DFT results

- B_1 on Ta(110): PBEsol (remark: the same calculation in r2SCAN+rVV10 missed its lab check on barriers) lowest hopping diffusion barrier 1.065 eV
- ZrHfO4 (Pc, no. 7), Mg on the Hf site complexed with La on the Hf site, polar orthorhombic phase, Hf and Zr in alternate (001) planes, charge 0, spin 1/2, about C1 symmetry, nucleus: Mg with 6 O at 2.00 to 2.27 Å, part of the defect, 3.09 Å from the atom with the most spin: PBEsol on HSE06 geometries (remark: a lower, rearranged state exists; the isotropic part lacks core polarization) isotropic part of the ²⁵Mg hyperfine tensor 0.18 MHz, ²⁵Mg axial hyperfine parameter b (A∥ = a + 2b) -0.11 MHz
- O-deficient, Tm-doped monoclinic Hf0.5Zr0.5O2 (P21/c), 18.8% of cation sites holding Tm and 4.69% of O sites empty for charge neutrality, stress-free, one quasi-random Hf13Zr13Tm6O61 cell: HSE06 on r²SCAN+rVV10 geometries (remark: not checked against measurements; the polar phase is strongly distorted) relative energy (polar Pca2_1 phase = 0) -37.7 meV per formula unit
- interstitial N near the interface of SiO2 on Si3N4, 3.1 Å into the amorphous Si3N4 from interface 1, bonded to 1 N + 2 Si at charge +1, bonded to 3 Si at charge -3: HSE06 (remark: one site in one model; the glass itself may hold the carrier; this method missed its lab check) defect level (+1/0) above EV of a-Si3N4 0.87 eV, energy from the +1/0 transition level up to the amorphous Si3N4 CBM 3.58 eV, defect level (+1/0) above EV of a-SiO2 3.28 eV, energy from the +1/0 transition level up to the amorphous SiO2 CBM 4.19 eV
- rutile GeO2 (P42/mnm), interstitial B, charge +3, no free-carrier scattering, averaged over directions: PBEsol (partly with r²SCAN force constants) + T-matrix and Boltzmann transport (remark: the same calculation in r2SCAN missed its lab check on dopants that give free carriers; the defect's scattering is probably a little low) defect concentration at which κ_latt(300 K) is 10% below its defect-free value 2.5e+19 cm^-3, defect concentration at which κ_latt(300 K) is 50% below its defect-free value 3.5e+20 cm^-3
- monoclinic HfO2 (P21/c), S on O's site next to a vacancy of O, charge +1, spin 1/2, on the O site with 3 Hf at a mean 2.08 Å and the O site with 3 Hf at a mean 2.08 Å, about C1 symmetry, nucleus: Hf with 7 O at 2.04 to 2.24 Å, 3.89 Å from the atom with the most spin: HSE06 atomic spin population (Voronoi partitioning) 0.006 electrons, d-projected spin magnetization within the atom's PAW sphere 0.006 electrons
- oxygen interstitial defect in a-In-Ga-O, In/Ga = 1/5, at a site where it rests at charge 0 as a peroxide ion, with O bonded to Ga at 2.00 Å, Ga at 2.09 Å, and O bonded to Ga at 1.87 Å, Ga at 1.99 Å, Fermi level at the conduction band minimum, against ½O2: HSE06 (relaxed in HSE06) (remark: a learned potential made the glass; not checked against measurements, and a related check on crystals missed; one site in one model; includes a lasting rearrangement of the glass) formation energy in charge state 0 1.12 eV
- wurtzite GaN, Mn on the Ga site complexed with B on the Ga site, charge 0, C1 symmetry, local vibrational mode: the 2nd highest of 9: RPBE at r²SCAN's lattice (remark: may lie within the host's longitudinal optical band) mode frequency (harmonic) 751 1/cm